{"compound": "ordered AlP₀.₂₅As₀.₇₅", "space_group": "R3m, no. 160", "method": "PBEsol", "incompressibility [GPa]": 76}
{"compound": "hcp nickel", "space_group": "P6₃/mmc, no. 194", "method": "SCAN", "remark": "doubtful", "mean magnitude of the group velocity on the Fermi surface [10⁵ m/s]": 3.422}
{"compound": "ordered Ta₀.₅Nb₀.₅C", "space_group": "P6̄, no. 174", "system": "-1.2% biaxial strain parallel to (0001)", "method": "PBEsol", "calculated bandgap energy [eV]": 0.00}
{"compound": "rock salt tantalum carbide", "space_group": "Fm3̄m, no. 225", "measured": "bulk modulus = 330 GPa (298 K, isothermal)", "method": "PBE", "incompressibility [GPa]": 325}
{"compound": "Fe2RuPd2Ni3", "space_group": "Pmm2", "method": "PW91", "calculated bandgap energy [eV]": 0.00}
{"compound": "ordered AlP₀.₅As₀.₅", "space_group": "Ima2, no. 46", "method": "PBEsol", "calculated bandgap energy [eV]": 1.14}
{"compound": "tin lead silicide (Sn₃Pb₃Si₂)", "space_group": "P3m1, no. 156", "method": "r2SCAN", "heat of formation [eV per atom]": 0.28}
{"compound": "GeSi₅", "space_group": "P2/m, no. 10", "method": "r2SCAN", "calculated bandgap energy [eV]": 0.75}
{"compound": "VSSe", "space_group": "P-6m2", "system": "+2% biaxial strain in the (0001) plane", "method": "PBE+D3(BJ)", "total magnetic moment per atom [μ_B/atom]": 0.27}
{"compound": "tin cadmium oxide (SnCdO₂)", "space_group": "Cm, no. 8", "method": "rVV10", "mean Cd-site bond distance (CN = 2) [Å]": 2.252}
{"compound": "ordered ZrNCl₀.₅Br₀.₅", "space_group": "Pmm2, no. 25", "system": "-0.8% biaxial strain parallel to (001)", "method": "PBE+D3(BJ)", "strain energy per atom [meV atom⁻¹]": 1.753, "mean in-plane stress (negative in compression) [GPa]": -1.639}
{"compound": "NbScSb₂Cl₂", "space_group": "P6̄m2, no. 187", "method": "WC", "density of electronic states g(E) within roughly 0.2 eV on either side of the Fermi level [states/eV per atom]": 0.768}
{"compound": "Al₃SbAs₂", "space_group": "P3m1, no. 156", "method": "MACE-MPA-0 (machine-learned potential)", "min. optical phonon freq. at Γ (imag. as negative) [cm⁻¹]": 55.24}
{"compound": "PbGe₂C₃", "space_group": "P3m1, no. 156", "method": "r2SCAN", "direction-averaged hole mass mh (harmonic mean) [m₀]": 0.251}
{"compound": "Nb₃Zr₂CN₄", "space_group": "Immm, no. 71", "method": "optB88-vdW", "remark": "doubtful: the k-mesh, or the interpolation on it, may be too coarse", "density of electronic states g(E) within roughly 0.2 eV on either side of the Fermi level [states/eV per atom]": 0.427}
{"compound": "MgCr2O4", "space_group": "Cmc21", "system": "+1% uniaxial strain along [001]", "method": "PBE", "electron effective mass m* [m₀]": 2.03}